Calculated properties

[ωB97M-V//ωB97X-D3(BJ)] S⁻ production by DEA to gas-phase RuS3 with RuS2 as the neutral fragment (remark: not checked against measurements; unsure, as CCSD(T) disagrees; the double hybrid and the other functionals disagree; a ground state's spin is unsure): thermodynamic threshold (T = 0 K) = 1.53 eV
[RPBE//rev-vdW-DF2] reaction IrH(CO)4(g) → Ir(s) + 4 CO(g) + 1/2 H2(g) (remark: this method missed its lab check, putting depositions too far uphill): reaction energy (electronic) = 2.60 eV, ΔG_rxn (200 °C, each gas at 1 bar) = 0.12 eV, ΔG_rxn (300 °C, each gas at 1 bar) = -0.34 eV, ΔG_rxn (400 °C, each gas at 1 bar) = -0.81 eV
[optB88-vdW//rev-vdW-DF2] the reaction Ru(acac)3* + O* → Ru(acac)2* + CH3C(O)2CHC(CH3)O* on Ru(10-15), acac: acetylacetonate (remark: this method puts whole depositions too far uphill): reaction energy with each species adsorbed separately = -0.47 eV
[r2SCAN with half a core hole] amorphous InGaZnO4 generated with a cooling rate of 3 K/ps, O atom (neighbours Zn at 1.98 Å (which has 4 O), In at 2.03 Å (4 O), In at 2.13 Å (6 O); 2.42 Å from the defect) at an O vacancy (charge +2; the missing O was bonded to 1 In, 1 Ga and 2 Zn; nearest metals Zn at 2.1 Å, Zn at 2.3 Å, In at 2.5 Å, Zn at 3.0 Å and Ga at 3.1 Å), 1 eV broadening, energy scale calibrated to ZnO's measured peak (remark: not checked against measurements; a learned potential made the glass; includes a lasting rearrangement of the glass): X-ray absorption cross-section σ at O K-edge peak 1 of 2 = 1.09 Mb, O K-edge XAS intensity at the top of peak 2 of 2 (as a cross section) = 0.65 Mb
[DFT (r2SCAN)] cubic copper [Fm-3m, no. 225], Si_Cu–S_Cu defect pair, 108-site supercell: Si–S distance in the lowest-energy configuration found = 3.79 Å
[LDA on r2SCAN geometries] AlSb [F-43m], slip by 1/2[1-10] on (111), in the glide set (remark: not checked against measurements): unstable stacking fault energy γ_usf with in-plane relaxation also allowed = 1127 mJ/m²
[rev-vdW-DF2] NO adsorbed at the (011) face of IrSi with Si termination (axis convention b < a < c): change in zero-point vibrational energy (ZPVE) upon adsorption = 0.05 eV, net adsorbate charge (Bader partitioning of the electron density) = -1.09 e, change in work function due to adsorption of one adsorbate per 1.57 nm² = 0.15 eV, harmonic ν_max of the adsorbate = 855 cm^-1
[PBEsol (partly with r2SCAN force constants) + T-matrix and Boltzmann transport] zincblende gallium phosphide [F-43m, no. 216], substitutional nitrogen on the phosphorus site, neutral, 1e20 defects/cm³ (remark: the same calculation in r2SCAN missed its lab check): lattice thermal conductivity at 300 K with defect scattering from the mass difference only = 91.4 W m⁻¹ K⁻¹, LTC at 300 K with the defect modelled solely by changes in interatomic force constants = 71.5 W m⁻¹ K⁻¹
[r2SCAN+rVV10//rev-vdW-DF2] surface reaction MoI4* + SiH3* ⟶ MoI3* + SiH3I* on the Si-terminated tetragonal MoSi2(112) slab (remark: this method puts whole depositions too far uphill): reaction energy with each species adsorbed separately = -0.61 eV
[B2GP-PLYP-D3(BJ)//ωB97X-D3(BJ)] gas-phase DEA pathway from ZrF2(NH2) to the fragment anion NH2⁻ and its neutral counterpart ZrF2 (remark: not checked against measurements; a ground state's spin is unsure): thermodynamic threshold (T = 0 K) = 3.98 eV
[r2SCAN+rVV10//rev-vdW-DF2] CH* on mixed Ru/Si-terminated RuSi(110) (CsCl structure) (remark: the same calculation in rev-vdW-DF2 missed its lab check): E_f (vs. CH4(g), H2(g)) = 1.69 eV
[r2SCAN+rVV10] unsupported (111) nanosheet comprising 5 cationic layers of orthorhombic Pbcn-HfO2, indexed on a 4.9 × 5.7 × 5.2 Å cell, bare (remark: not checked against measurements): layer-averaged cation Bader charge (cation layer 1 from the surface, mean of top and bottom) = 2.61 e, layer-averaged cation Bader charge (cation layer 2 from the surface, mean of top and bottom) = 2.67 e, layer-averaged cation Bader charge (cation layer 3 from the surface, mean of top and bottom) = 2.67 e
[ωB97X-D3(BJ)] gaseous Ta(NEt2)2⁻, triplet, anion of: bis(diethylamido)tantalum (remark: a ground state's spin is unsure): Ta–N interatomic distance (central atom to ligand) = 2.018 Å, ∠N–Ta–N = 143 degrees
[optB88-vdW//rev-vdW-DF2] hexagonal molybdenum tribromide [P63/mcm, no. 193] (remark: not checked against measurements; has imaginary modes; open d shells are described poorly without a U): formation enthalpy (from solid Mo and Br₂ gas) = -0.86 eV/atom
[rev-vdW-DF2] the reaction Ti(Cp)* → Ti(cyclo[CCHCHCHCH])* + H* on Al-terminated Al3Ti(110): length of the breaking C-H bond in the transition state = 1.62 Å, rigid-slab imaginary frequency at the first-order saddle point, given as a positive number = 1203 cm^-1, transition-state net Bader charge of the adsorbate = -0.53 e, zero-point energy correction to the forward activation energy = -0.20 eV
[ωB97X-D3(BJ)] gaseous NbH5⁺, doublet, rearranged, cation of: niobium pentahydride: smallest Nb–H separation = 1.719 Å
[a collision-limit estimate on r2SCAN-D4//PBE0-D3(BJ)] gas-phase reaction TaCl3(NMe2)2 → TaCl2(NMe2)2 + Cl (remark: not checked against measurements): log₁₀ of the upper-bound high-pressure-limit rate coefficient in s⁻¹ at 200 °C = -25.5, log₁₀ of the upper-bound high-pressure-limit rate coefficient in s⁻¹ at 300 °C = -18.1, log₁₀ of the upper-bound high-pressure-limit rate coefficient in s⁻¹ at 400 °C = -13.0
[harmonic transition-state theory on RPBE//rev-vdW-DF2] formation of SiOCH(CH3)2* and an adsorbed hydrogen atom from SiHOCH(CH3)2* on silicon-terminated C49-type TiSi2(021) (Miller indices for a < c < b) (remark: the surface itself rearranges): log10(k1/s⁻¹), forward step, T = 200 °C = 13.0, log10(k1/s⁻¹), forward step, T = 300 °C = 13.1, log10(k1/s⁻¹), forward step, T = 400 °C = 13.1
[rev-vdW-DF2 with HSE06 band edges] γ-indium monoselenide, substitutional carbon on the selenium site, on the 3a site with 3 In neighbours at a mean 2.65 Å, with the pure elements as reservoirs (remark: not checked against measurements): formation energy for EF in the middle of the band gap = 4.78 eV, ground-state defect charge for EF − EV = Eg/2 = -1 e
[PBE0-D3(BJ)//ωB97X-D3(BJ)] gas-phase dissociative ionization e⁻ + HfBr(NMe2) → Hf(NMe2) + Br⁺ + 2 e⁻ (remark: not checked against measurements; includes a large, rough spin-orbit shift; the spin-orbit correction may lower a closed shell slightly too much): thermodynamic threshold (T = 0 K) = 16.30 eV
[DFT (PBEsol)] wurtzite ZnO [P63mc], Ag migration by the interstitial mechanism, path: the lowest for long-range travel within one plane, charge +1 (remark: not checked against measurements): migration energy barrier = 0.42 eV
[DFT (PBEsol)] C interstitial at the asymmetric Σ27 (1 -4 1)/(-11 -4 5) grain boundary in fcc Rh (35.4° misorientation), site ranked 1 of 129 from the most stable by a learned potential, 1.09 solute atoms per nm² (remark: not checked against measurements): segregation energy relative to the most stable bulk Rh site (negative = bound) = -1.14 eV
[rev-vdW-DF2//r2SCAN+rVV10] SiMe3(NMe2) adsorbed on hydroxylated monoclinic ZrO2(-111), with 4.5 bridging OH per nm², coverage 0.75 per nm², intact (remark: not checked against measurements; a bond of the surface opens): adsorption energy (negative if bound) = -0.76 eV
[DFT (r2SCAN)] SiC [F-43m], Pb on Si's site at the antiphase boundary on (110), after sliding sideways from the ideal structure, charge 0: nearest-neighbor distance of Pb on the site nearest the fault plane = 2.15 Å, nearest-neighbor distance of Pb far from the fault = 2.15 Å, ΔV_rel at a site remote from the fault plane = 12.3 Å^3
[RPBE ΔSCF on r2SCAN+rVV10 geometries] distorted cubic TaN(100) without adsorbates, surface Ta atom (bonded to 5 N, and to O of the adsorbate; 0.5 Å below the adsorbate-free surface's top heavy atom) beside reacted H2O (split into OH (on Ta) and H (on N)), coverage 0.65 per nm² (remark: its lab check passed, but had no case like this; the thin slab distorts; the surface is metastable, as it has a lower form; the slab is probably too thin, so it may be 0.4 eV off; its calibration, in a metal, may not carry over; other products may be lower): Ta 4f7/2 BE (vs. EF, one-point calibration to experiment) = 24.28 eV
[DFT (r2SCAN)] Cu_i in amorphous Nb2O5, charge +1, mean over cells (remark: not checked against measurements; a learned potential made the glass): Em for migration 10 Å away from the lowest-energy site = 0.78 eV
[HSE06 + a hydrogenic model with r2SCAN's band mass] tetragonal rutile tin dioxide, substitutional bromine on the oxygen site (remark: the host's gap may be too narrow; this method missed its lab check): (+/0) defect level above the top of the valence band = 2.84 eV, (+/0) defect level below the bottom of the conduction band = 0.03 eV
[DFT (r2SCAN)] tungsten at the coincidence-lattice interface between the (0001) face of Ru and the (001) face of TiN, most stable site, one solute atom per 1.01 nm², matched at 16:11 surface cells, rotated by 4.3°, TiN strained by 3.1% and -0.2% (remark: an idealized interface, with no sites tried inside the TiN): distance from the W solute to the nearest Ru atom = 2.65 Å, net atomic charge of the W solute (Bader) = 0.92 e, Hirshfeld magnetic moment of the W solute = 0.00 μB, tungsten solute atomic volume from Voronoi analysis = 14.0 Å^3
[PBE0-D3(BJ)//ωB97X-D3(BJ)] gas-phase dissociative electron attachment e⁻ + BHMeCl → BHMe + Cl⁻ (remark: not checked against measurements): thermodynamic threshold (T = 0 K) = 1.78 eV
[transition-state theory on r2SCAN+rVV10] amorphous Si3N4 with 4.3 NH2 and 4.3 NH per nm², reaction N-H* + MoO2Cl2 → N-MoO2Cl* + HCl at a full inhibitor layer of trichloro(propyl)silane (bound by Si(nPr)Cl3 + H* → SiC3H7Cl2* + HCl; 2.6 per nm²), less one molecule per cell,, 1.16 nm² cell, gas at 10 Pa (remark: not checked against measurements; from a constrained structure, not a true saddle; its edge-sharing tetrahedra may be unusually reactive; one patch of a glass that a learned potential made; the slab has a lower form; with estimated vibrations): Arrhenius activation energy of the reaction from the adsorbed state at 400 °C = 0.90 eV, log10 of the frequency factor for reaction of the adsorbed molecule in s⁻¹ at 400 °C = 12.4, log10 k_fwd (k_fwd in s⁻¹, adsorbed reactant) at 400 °C = 5.6, log10 γ (γ = reaction probability per collision) at 400 °C = -7.3
[PBEsol ΔSCF on r2SCAN+rVV10 geometries] α-cristobalite SiO2 (101) with silanol number αOH = 4.9 nm⁻² (single silanols), F atom (bonded to Sn; one of 2 alike) of intact adsorbed SnF4, coverage 0.61 per nm² (remark: its lab check passed, but had no case like this): F 1s XPS binding energy referred to the vacuum level of the surface before adsorption and calibrated to a single measured peak = 690.73 eV
[DFT (r2SCAN)] amorphous InGaZnO_x (In/Ga/Zn molar ratio 2/3/1), Zn atom (neighbours O at 1.99, 2.01, 2.03 and 2.10 Å; H at 1.86 Å; nearest metal Ga at 2.81 Å; 1.86 Å from the defect) at interstitial H (charge 0; as H on metal; nearest metals Zn at 1.9 Å, Zn at 1.9 Å, In at 2.8 Å, In at 3.0 Å and Ga at 3.2 Å) (remark: a learned potential made the glass; this form is never the stable one in HSE06): s-orbital spin population in the atom's PAW sphere = -0.006 electrons, p-orbital spin population in the atom's PAW sphere = 0.009 electrons, local d spin magnetization in the PAW sphere = 0.057 electrons